Computed values

formula & space group & case & functional & remark & result & lab value \\
\hline
orthorhombic Al$_2$AsSb & Pmm2 & - & PET-OMat-S (machine-learned potential) & - & E$_f$ -0.29 eV atom⁻¹ & - \\
orthorhombic SnGeSi$_2$O$_8$ & Cmm2 & neutral oxygen monovacancy (V$_{O}$) (next to 1 Ge, 1 O, 1 Si and 1 Sn), relative to the pure elements, supercell of 24 atoms & MACE-MPA-0 (machine-learned potential) & - & formation energy E$_f$ 3.95 eV & - \\
Ge$_4$H & - & ultrathin sheet, outermost H replaced by Br & HSE06 & - & calculated minimum direct band gap 0.699 eV & - \\
Sc2InGa3Al6P12 & P1 & - & HSE06 & - & calculated electronic band gap 2.38 eV & - \\
rhombohedral Li$_2$TaSbO$_6$ & R$\bar{3}$ & (11$\bar{2}$0) facet, 10.4 Å thick film & PW91 & doubtful: it includes the strain energy of another functional's geometry & E$_{surf}$ 1.25 J/m^2 & - \\
Cd2SSe & Pmn21 & (100) surface, 8.4 Å film & r2SCAN & - & E$_{surf}$ 0.39 J/m^2 & - \\
NbV2Si6 & C222 & (001) surface, 12.9 Å film & PET-OMAD-S (machine-learned potential) & - & E$_{surf}$ 2.19 J/m^2 & - \\
monoclinic Sc$_2$InAlN$_4$ & C2/m & - & PBE & - & E$_f$ -1.08 eV atom⁻¹ & - \\
monoclinic YNbO$_4$ & - & (010) facet, 16.4 Å thick film & r²SCAN+D3(BJ)-ATM & - & calculated minimum direct band gap 3.906 eV & bulk YNbO4 (C2/c): optical gap 4.3 eV (luminescence excitation spectrum) \\
cubic PdSe$_2$ & - & antimony-on-selenium substitution (Sb$_{Se}$), 1 of 16 replaced & r2SCAN & - & near-Fermi-level density of states (DOS, window half-width ≈ 0.4 eV) 0.533 states/eV per atom & - \\
hcp Ag & P63/mmc & (11-20) surface, 7.2 Å film & PBEsol & - & electron work function 4.39 eV & Ag (Fm-3m): work function 4.74 eV \\
monoclinic Hf$_2$TiVO$_8$ & Pm & neutral oxygen monovacancy (v$_{O}$) (site 6 of 8), relative to the pure elements, supercell of 24 atoms & PBE & doubtful: it includes the strain energy of another functional's geometry & formation energy E$_f$ 6.09 eV & - \\